{"formula": "SiHCl2 adsorbed on Si-terminated ZrSi2(021) (axes c < a < b)", "xc": "optB88-vdW//rev-vdW-DF2", "remark": "the same calculation in rev-vdW-DF2 missed its lab check", "E_f [HCl(g)/SiH4(g)/H2(g) reference] [eV]": -2.76}
{"formula": "monoclinic hafnia", "case": "P(O), charge +2, spin 1/2, on the O site with 3 Hf at a mean 2.08 Å, about C1 symmetry, nucleus: O with 3 Hf at 2.03 to 2.14 Å, 2.66 Å from the atom with the most spin", "xc": "r2SCAN on HSE06 geometries", "remark": "this charge is never the stable one; in a test radical the isotropic part was over 25% off the all-electron value", "¹⁷O A_iso [MHz]": -14.7, "¹⁷O dipolar hyperfine coupling T (A∥ = a_iso + 2T) [MHz]": -6.41}
{"formula": "bare Ir(111)", "case": "O atom (bonded to H and C, and to Ir of the surface; donating an H bond to O) of intact adsorbed acetylacetone (enol), coverage 0.98 per nm²", "xc": "PBEsol ΔSCF on r2SCAN+rVV10 geometries", "remark": "its lab check passed, but had no case like this", "Fermi-referenced O 1s XPS binding energy calibrated to a single measured peak [eV]": 532.14}
{"formula": "bare AlN(10-10)", "case": "C atom (in C3H7O; bonded to H, O and 2 C) of reacted iPrOH (split into C3H7O (on Al) and H (on N)), coverage 1.08 per nm²", "xc": "r2SCAN ΔSCF on r2SCAN+rVV10 geometries", "remark": "its lab check passed, but had no case like this; other products may be lower", "C 1s BE (vs. E_vac of the adsorbate-free surface, one-point calibration to experiment) [eV]": 290.91}
{"formula": "zinc-blende ZnS", "sg": "F-43m", "case": "interstitial H next to interstitial H, in its lowest form at each charge", "xc": "hybrid DFT (HSE06)", "remark": "the pair may not be bound; not checked against measurements", "ε(+2/0) − E_VBM at ΔV/V = -1.5% (hydrostatic) [eV]": 0.702, "ε(+2/0) − E_VBM at ΔV/V = +1.5% (hydrostatic) [eV]": 0.864, "ε(+2/0) − E_VBM at -2% (001) biaxial strain, lowest-energy orientation [eV]": 0.659, "ε(+2/0) − E_VBM at +2% (001) biaxial strain, lowest-energy orientation [eV]": 0.789, "thermodynamic transition level (+2/0) relative to the valence band maximum, uniaxial stress along [110] giving -1% strain, energetically preferred orientation [eV]": 0.724, "thermodynamic transition level (+2/0) relative to the valence band maximum, uniaxial stress along [110] giving +1% strain, energetically preferred orientation [eV]": 0.788}
{"formula": "(100) surface of β-ZrF4", "case": "ligand transfer F* + Sn(acac)2 → acac* + SnF(acac), which hands acac to a top Zr atom (originally bonded to 6 F), lateral cell area of 1.54 nm²", "xc": "rev-vdW-DF2//r2SCAN+rVV10", "remark": "not checked against measurements", "energy of adsorption before the reaction step (negative if bound) [eV]": -1.49, "reaction energy ΔE = E(separated products) − E(separated reactants) [eV]": -1.04, "energy of reaction from the isolated reactants to the adsorbed products, without desorption [eV]": -2.40, "E_des(product) [eV]": 1.36, "reaction energy with the surface in its lowest-energy configuration found, separated reactants to separated products [eV]": -1.13}
{"formula": "Mg2Ni3P", "sg": "R-3m", "xc": "LAK", "remark": "not checked against measurements", "specific Sharvin conductance, (0001) plane [×10¹⁵ S/m²]": 1.00, "specific Sharvin conductance, (10-10) plane [×10¹⁵ S/m²]": 0.521, "specific Sharvin conductance, (11-20) plane [×10¹⁵ S/m²]": 0.505, "specific Sharvin conductance, (10-11) plane [×10¹⁵ S/m²]": 0.564, "orientation-averaged ballistic conductance per unit area [×10¹⁵ S/m²]": 0.698}
{"formula": "Pca2_1 HfO2:Zr (50% of cation sites) with the dopants placed in successive adjacent cation planes perpendicular to the polar phase's c axis", "case": "polarization flipped uniformly in a stress-free Hf16Zr16O64 cell, polar layers and nonpolar spacers trading roles", "xc": "DFT (PBEsol)", "remark": "the same calculation in r2SCAN+rVV10 missed its lab check; another path to the same state is lower; real films switch at far lower fields", "theoretical intrinsic coercivity from the steepest slope of the polarization-reversal path, forward [MV/cm]": 16.7, "intrinsic coercive field from the maximum slope of the switching path, backward [MV/cm]": 16.6}